Simulation summary

At the transition-state theory on ωB97M-V//r2SCAN+rVV10 level, the reaction O-H* + Hf(NMe2)4 → O-Hf(NMe2)3* + HNMe2 (Hf(NMe2)4 = tetrakis(dimethylamido)hafnium) at a full inhibitor layer of (dimethylamino)trimethylsilane (bound by SiMe3(NMe2) + H* → SiC3H9* + C2H7N; 2.5 per nm²), less one molecule per cell, on NH2/OH/NH-terminated amorphous Si2N2O (1.7, 3.4 and 3.4 groups/nm², respectively) (supercell area 1.18 nm², p_gas = 10 Pa) (remark: not checked against measurements; its edge-sharing tetrahedra may be unusually reactive; one patch of a glass that a learned potential made; the slab has a lower form; with estimated vibrations) shows a log10(net TOF / s⁻¹) at 150 °C, without competing reactions of -1.7, a log10(net TOF / s⁻¹) at 250 °C, without competing reactions of -2.7 and a log10(net TOF / s⁻¹) at 350 °C, without competing reactions of -3.3.

At the transition-state theory on optB88-vdW//r2SCAN+rVV10 level, the reaction [C2H3O2]* + HfI4 → I* + [C2H3O2]HfI3* at a full inhibitor layer of acetic acid (bound by AcOH → C2H3O2* + ½ H2; 6.7 per nm²), less one molecule per cell, on pristine Cu(111) (supercell area 1.48 nm², p_gas = 10 Pa) (remark: not checked against measurements; from a constrained structure, not a true saddle; the top may be a constrained point on the way into the layer; with estimated vibrations) shows a log10(net TOF / s⁻¹) at 150 °C, without competing reactions of -2.2, a log10(net TOF / s⁻¹) at 250 °C, without competing reactions of -2.0 and a log10(net TOF / s⁻¹) at 350 °C, without competing reactions of -1.8.

According to transition-state theory on HSE06-D3(BJ)//r2SCAN+rVV10, the reaction O-H* + HfCl4 → O-HfCl3* + HCl at a full inhibitor layer of aniline (bound by aniline + NH2* → C6H6N* + NH3; 3.8 per nm²) on aminated monoclinic HfO2(001), with 3.8 bridging NH2 and 3.8 bridging OH per nm² (1.06 nm² cell, gas at 10 Pa) (remark: not checked against measurements; from a constrained structure, not a true saddle; the slab has a lower form; the true top may be higher; with estimated vibrations) has a log10(net TOF / s⁻¹) at 150 °C, without competing reactions of -17.1, a log10(net TOF / s⁻¹) at 250 °C, without competing reactions of -14.0 and a log10(net TOF / s⁻¹) at 350 °C, without competing reactions of -11.8.

At the transition-state theory on rev-vdW-DF2//r2SCAN+rVV10 level, the reaction C2H5O* + H2 → EtOH + H* at a full inhibitor layer of ethanol (bound by EtOH → C2H5O* + ½ H2; 5.4 per nm²) on bare Co(0001) (1.47 nm² cell, gas at 10 Pa) (remark: r2SCAN+rVV10 missed its lab check on layers' densities and losses; a bond of the adsorbed molecule is much longer than in the gas; the loss may only thin the layer) shows a log10(net TOF / s⁻¹) at 150 °C, without competing reactions of -3.7, a log10(net TOF / s⁻¹) at 250 °C, without competing reactions of -2.4, a log10(net TOF / s⁻¹) at 350 °C, without competing reactions of -1.6 and a log10(net TOF / s⁻¹) at 450 °C, without competing reactions of -0.9.